First-principles data

formula  case  method  remark  ΔE(passivation) with F₂ molecules as the source or sink of atoms, for εF at midgap in GaN (negative values exothermic) [eV]  energy of passivation by HF with release of 1/2 H₂ (exothermic if negative), Fermi level at mid-gap of GaN [eV]
•N≡Si2Ga dangling bond with an added F, near the interface of Si₃N₄ on polar-face GaN  depth 1.1 Å in a-Si₃N₄ from interface 1 with the Ga face (0001) of GaN  HSE06 hybrid DFT  one site in one model; the site was built around H, so may be tight; a lower structure may be missing; the passivant doesn't stay bonded at the defect; the defect moves or rebonds away from this site; not checked against measurements  -1.31  1.60